With TASK, we obtain for N on Si's site near the interface of SiO2 on Si0.75Ge0.25(001) strained to Si (located in Si₀.₇₅Ge₀.₂₅, interface 1 at a distance of 2.4 Å) (remark: one site in one model; one charge is only metastable; includes a wider rearrangement of the stack; the same calculation in HSE06 missed its lab check) a transition level above valence band of Si0.75Ge0.25 (+1/0) of -0.27 eV.